Calculated properties

| Compound | Space group | Functional | Remark | Result |
|---|---|---|---|---|
| CuAs2Te | C2/m | DFT (r2SCAN) | - | elastic stiffness constant C46 -7.5 GPa |
| BaAgAu2Si | P4/mmm | DFT (r2SCAN) | - | elastic stiffness constant C11 106 GPa; elastic stiffness constant C12 53.8 GPa; elastic stiffness constant C13 32.7 GPa; elastic stiffness constant C33 142 GPa; elastic stiffness constant C44 2.6 GPa; elastic stiffness constant C66 7.6 GPa |
| C₇H₇MgNO₆ | C2/c | r2SCAN+rVV10 | - | elastic stiffness constant C11 145 GPa; elastic stiffness constant C12 32.5 GPa; elastic stiffness constant C13 8.5 GPa; elastic stiffness constant C22 116 GPa; elastic stiffness constant C23 17.0 GPa; elastic stiffness constant C33 25.4 GPa |
| Tl₂Ba₂O₅ | Pnma | DFT (r2SCAN) | - | elastic stiffness constant C44 30.2 GPa; elastic stiffness constant C55 32.7 GPa; elastic stiffness constant C66 30.7 GPa |
| Pt4B3 | C2/c | DFT (r2SCAN) | - | elastic stiffness constant C11 277 GPa; elastic stiffness constant C12 205 GPa; elastic stiffness constant C13 201 GPa; elastic stiffness constant C22 393 GPa; elastic stiffness constant C23 161 GPa; elastic stiffness constant C33 315 GPa |
| LaPd₄Sb | Cmmm | DFT (r2SCAN) | - | elastic stiffness constant C44 22.5 GPa; elastic stiffness constant C55 50.0 GPa; elastic stiffness constant C66 38.3 GPa |
| Zr₃Ni₄Si₂ | P6̄2m | DFT (r2SCAN) | - | elastic stiffness constant C11 248 GPa; elastic stiffness constant C12 101 GPa; elastic stiffness constant C13 154 GPa; elastic stiffness constant C33 216 GPa; elastic stiffness constant C44 108 GPa |
| RbC3O3 | C2/m | DFT (r2SCAN) | - | elastic stiffness constant C11 44.7 GPa; elastic stiffness constant C12 25.7 GPa; elastic stiffness constant C13 18.0 GPa; elastic stiffness constant C22 96.8 GPa; elastic stiffness constant C23 9.6 GPa; elastic stiffness constant C33 22.8 GPa |
| MgNi₆Al₃ | P2₁/m | DFT (r2SCAN) | - | elastic stiffness constant C11 269 GPa; elastic stiffness constant C12 130 GPa; elastic stiffness constant C13 82.1 GPa; elastic stiffness constant C22 253 GPa; elastic stiffness constant C23 98.7 GPa; elastic stiffness constant C33 301 GPa |
| Sr₄CoO₆ | R3̄c | r2SCAN+U | - | elastic stiffness constant C11 174 GPa; elastic stiffness constant C12 66.0 GPa; elastic stiffness constant C13 53.6 GPa; elastic stiffness constant C33 225 GPa; elastic stiffness constant C44 54.9 GPa; elastic stiffness constant C14 0.4 GPa |
| Sr₂CaSi₆ | P6/mmm | DFT (r2SCAN) | elastically unstable | elastic stiffness constant C11 61.3 GPa; elastic stiffness constant C12 85.4 GPa; elastic stiffness constant C13 34.2 GPa; elastic stiffness constant C33 90.3 GPa; elastic stiffness constant C44 42.7 GPa |
| MgSiAsP | Cc | DFT (r2SCAN) | - | elastic stiffness constant C44 51.9 GPa; elastic stiffness constant C55 51.9 GPa; elastic stiffness constant C66 34.0 GPa; elastic stiffness constant C15 -0.1 GPa; elastic stiffness constant C25 -0.1 GPa; elastic stiffness constant C35 -1.2 GPa |